Computed values

A nanosheet of copper zirconium sulfide Cu2ZrS3 was studied in HSE06, where its calculated widest band gap in the vicinity of the Fermi level equals 1.572 eV and its calculated energy separation between the highest filled and lowest empty states equals 1.572 eV. Within MACE-MPA-0 (machine-learned potential), a neutral molybdenum-on-vanadium antisite defect (Mo_V) (next to 6 S) in V2Mo2S7Se (P3m1, #156) (vs. pure elements, 36 atoms/cell) (remark: doubtful: it includes the strain energy of another functional's geometry) is found to have a defect formation energy of 0.0 eV. Ti3GaC (C2/m) was studied in MS1, where its average DOS within approximately ±0.4 eV of the Fermi level equals 0.696 states/eV per atom. Within MACE-MPA-0 (machine-learned potential), the Mo-Rh-Pb compound Mo6RhPb (Pm-3, #200) is found to have an E_mix (ref. Mo3Rh and Mo3Pb, both Pm-3n) of 19.96 meV/atom. Within r2SCAN+SOC, substitutional tin on the antimony site (Sn_Sb) in In5AsSb4 (I-4, #82) (site fraction 1/12) (remark: doubtful: it includes the strain energy of another functional's geometry) is found to have an energy of substitution of 0.9 eV. Substitutional indium on the gallium site (In_Ga) (site 2 of 2) in Al3Ga2BAs6 (Pm, #6) (site fraction 1/4) was studied in PBEsol, where its calculated widest band gap in the vicinity of the Fermi level equals 0.346 eV and its calculated energy separation between the highest filled and lowest empty states equals 0.346 eV. Within HISS, the (11-20) facet of GaRbPH (P3m1, #156) (7.9 Å thick) is found to have an ionisation energy of 4.1 eV. Within HISS+SOC, TaSi2C3 (Cm) is found to have an average DOS within approximately ±0.4 eV of the Fermi level of 0.194 states/eV per atom.